[r2SCAN, against HSE06's band edges] rhombohedral MgCaS2 in R-3m, hydrogen interstitial (H_i): Hi donor level below the CBM = 1.58 eV, acceptor level above the VBM = 2.22 eV, ionisation energy of the defect's deepest level with respect to the closer band edge = 1.58 eV
[LDA] NbN on nitride planes Al·Al·Al·Al·Al·Al·Al·Al·Al·Al·Al·Al·Al·Al on GaN at +0% strain, In in channel plane 2 (remark: planes in order from the GaN): carrier density per unit area = 43.4 10¹²/cm², averaged barrier height φ_avg = 1.71 eV, buckling height of the least buckled nitride plane = 0.53 Å, depth of the confined electron gas = 3.33 Å, sub-band splitting = 0.889 eV